DFT results

r2SCAN gives Ca3ScSn12 [P4/mmm] a N_3d(EF) of Ca in states/(eV·Ca atom) of 0.20, a N_3d(EF) of Sc in states/(eV·Sc atom) of 0.65, a N_5s(EF) of Sn in states/(eV·Sn atom) of 0.044 and a N_5p(EF) of Sn in states/(eV·Sn atom) of 0.26.
r2SCAN gives Ca2(PO4)Cl [Pbcm] an elastic constant C11 of 118 GPa, an elastic constant C12 of 51.2 GPa, an elastic constant C13 of 23.6 GPa, an elastic constant C22 of 168 GPa, an elastic constant C23 of 43.4 GPa and an elastic constant C33 of 147 GPa.
r2SCAN predicts that Mg4AuIn [Pmmm] has a L* value of 85, a CIELAB a* (+ red, − green) of 0.00, a b* value of -5 and a C* of 5.
r2SCAN predicts that Y5Hf3N8 [R-3m] has an average partial charge on yttrium by Bader partitioning of 1.84 e, an average partial charge on hafnium by Bader partitioning of 2.22 e and an average partial charge on nitrogen by Bader partitioning of -1.98 e.
HSE06 gives RbNbH2Cl8 [P-1] a calculated Eg^dir of 3.47 eV and a calculated fundamental gap including spin–orbit effects of 3.40 eV.
r2SCAN predicts that La3Au8Al3 [C2/m] has a calculated electronic band gap of 0.00 eV.
r2SCAN predicts that Y3Mg3PdCuGa [P-6] has a wavelength of the dip in reflectivity of 650 nm and a reflectance at the dip minimum of 57 %.
HSE06 predicts that Cr2PaIO8 [Cmmm] has a calculated electronic band gap of 2.61 eV.
r2SCAN gives La2Pt [Pnma] an elastic constant C11 of 71.9 GPa, an elastic constant C12 of 40.9 GPa, an elastic constant C13 of 42.3 GPa, an elastic constant C22 of 70.6 GPa, an elastic constant C23 of 44.2 GPa and an elastic constant C33 of 73.1 GPa.
r2SCAN predicts that Ca4NiGa [C2/c] has a nickel electric field gradient (Vzz) of 2.13 ×10²¹ V/m², an EFG asymmetry (Ni) of 0.55, a magnitude of the Ni quadrupole coupling constant of 8.35 MHz, a Ni NQR frequency ν_NQR (highest line) of 4.38 MHz, a gallium electric field gradient (Vzz) of 6.58 ×10²¹ V/m² and an EFG asymmetry (Ga) of 0.18.
r2SCAN shifted to the HSE06 gap with spin–orbit coupling gives Na2BiAsTe4 [P2/m] a long-wavelength refractive index of 4.11, an electronic contribution to the dielectric constant of 16.9, a refractive index at 589 nm of 5.14, a long-wavelength birefringence of 0.787, an optical anisotropy Δn (589 nm) of 0.688 and a photon energy at which the direct absorption coefficient reaches 1 μm⁻¹ of 1.16 eV.
r2SCAN+rVV10 predicts that SnN2I2 [C2/m] has a m*h,a of 1.1 m_0, a mh* (∥ b) of 1.2 m_0 and a hole eff. mass (c direction) of 33 m_0.
r2SCAN gives NbNiP [Pnma] an intensity reflection coefficient at 450 nm of 49 %, an intensity reflection coefficient at 550 nm of 49 %, an intensity reflection coefficient at 633 nm of 50 % and an intensity reflection coefficient at 650 nm of 50 %.
r2SCAN gives Y2Au4Zn3Al [P-4m2] a resistivity–mean free path product along the worst axis of 45.8 ×10⁻¹⁶ Ω m².
r2SCAN gives Ti2CoCu [P4/mmm] a titanium electric field gradient (Vzz) of 0.96 ×10²¹ V/m², an EFG asymmetry (Ti) of 0.47, a magnitude of the Ti quadrupole coupling constant of 5.75 MHz, a Ti NQR frequency ν_NQR (highest line) of 1.20 MHz, a cobalt electric field gradient (Vzz) of -0.80 ×10²¹ V/m² and an EFG asymmetry (Co) of 0.00.
r2SCAN+rVV10 shifted to the HSE06 gap predicts that Cs2NaAlCl6 [Fm-3m] has a photon energy at which the direct absorption coefficient reaches 10 μm⁻¹ of 8.01 eV, a coefficient of direct absorption for 589 nm light of 0.00 per μm and an ideal PCE at 0.5 μm absorber thickness (direct transitions only) of 0.0 %.
r2SCAN+rVV10 predicts that C6H20BGaO [P-1] has an average partial charge on gallium by Bader partitioning of 1.43 e, an average partial charge on hydrogen by Bader partitioning of -0.10 e, an average partial charge on boron by Bader partitioning of 1.80 e, an average partial charge on carbon by Bader partitioning of -0.01 e and an average partial charge on oxygen by Bader partitioning of -1.15 e.
r2SCAN+U predicts that CrVO4-III has a linear pressure coefficient of Eg of -11.1 meV/GPa, a calculated band gap volume deformation potential of 1.15 eV, a calculated volume deformation potential of the minimum direct band gap of 1.45 eV, a logarithmic volume derivative of the magnetic moment of 0.19 and a modulus of hydrostatic compression of 103 GPa. In the lab, it shows a bulk modulus of 63 GPa (CrVO4-type). In the lab, CrVO4 (phase II) shows a pressure slope of the gap of 1.9 meV/GPa (optical absorption).
r2SCAN gives Pt2AuGe4 [C2/m] a 400–700 nm absorption cross section per volume of a sphere in water in the small-particle limit of 14 μm²/μm³ and a 700–1350 nm absorption cross section per volume of a sphere in water in the small-particle limit of 3.9 μm²/μm³.
r2SCAN+rVV10 gives Ca3MgBr8 [R-3m] a shortest Mg–Br bond length of 2.71 angstrom and a shortest Ca–Br bond length of 2.86 angstrom.
r2SCAN gives Mn3AuN [Pm-3m] a formation energy from the elements of -0.50 eV/atom.
r2SCAN gives Zr3RuAl3Si2 [P-62m] a g(EF) of 0.52 per eV per atom.
r2SCAN gives Lu3Mg2VS8 [R-3m] a shortest Mg–S bond length of 2.42 angstrom, a shortest V–S bond length of 2.52 angstrom and a shortest Lu–S bond length of 2.64 angstrom.
r2SCAN gives YIr3Al2 [P6/mmm] a real part of the dielectric function at 633 nm of -4.4 and an Im(ε) at 633 nm of 15.
r2SCAN+rVV10 predicts that C14H14N2O4 [P-1] has a number of electrons in occupied 2p states per N atom of 3.6 and a centre of gravity of the occupied N 2p states with respect to the top of the valence band of -3.80 eV.
r2SCAN gives MnCo2InN [P4/mmm] an elastic constant C11 of 281 GPa, an elastic constant C12 of 142 GPa, an elastic constant C13 of 96.8 GPa, an elastic constant C33 of 373 GPa, an elastic constant C44 of 63.8 GPa and an elastic constant C66 of 114 GPa.
r2SCAN+U gives juangodoyite Na2Cu(CO3)2 [P21/c] an average partial charge on sodium by Bader partitioning of 0.90 e, an average partial charge on copper by Bader partitioning of 1.23 e, an average partial charge on carbon by Bader partitioning of 2.36 e and an average partial charge on oxygen by Bader partitioning of -1.29 e.
r2SCAN gives HgSnTeO6 [P-31c] a shortest Te–O bond length of 1.94 angstrom, a shortest Sn–O bond length of 2.07 angstrom and a shortest Hg–O bond length of 2.40 angstrom.
r2SCAN gives Co3SnN [Fd-3m] an average partial charge on cobalt by Bader partitioning of 0.32 e, an average partial charge on tin by Bader partitioning of 0.33 e and an average partial charge on nitrogen by Bader partitioning of -1.30 e.
r2SCAN gives Sc2NSe [R-3m] a volume of 15.4 A^3/atom.
r2SCAN gives La2YRh4Sn3 [P-4m2] a g(EF) of 0.60 per eV per atom.
r2SCAN+rVV10 predicts that C6H6Au2N4Sn [C2/c] has an elastic constant C46 of -1.5 GPa.